Experiment gives NdFeO3 (orthorhombic perovskite, Pnma) a density of 6.97 g/cm³ (X-ray density). We ran DFT-PBEsol on NdFeO3 (neodymium orthoferrite) (space group Pm-3m) (remark: not the ground state) and found that its unit cell dimension a is 3.767 Å, its mass density is 7.705 g/cm³, its avg. NN distance r_NN is 2.040 Å, its shortest bond length from Nd to its first coordination sphere is 2.664 Å and its maximum first-shell Nd–neighbour separation r_max is 2.664 Å.

We ran DFT (LDA) on a sheet of MoSSe (remark: doubtful) and found that its ionization energy is 5.66 eV.